DFT results

compound, symmetry, system, functional, "closest niobium–oxygen distance, charge state +3 [Å]", off-center displacement of Nb (charge state +3) [Å], "closest niobium–oxygen distance, charge state +2 [Å]", off-center displacement of Nb (charge state +2) [Å], "closest niobium–oxygen distance, charge state +1 [Å]", off-center displacement of Nb (charge state +1) [Å]
rhombohedral BaTiO3, R3m, Nb on Ba's site, HSE06 hybrid DFT, 1.91, 1.04, 1.96, 0.99, 1.96, 1.10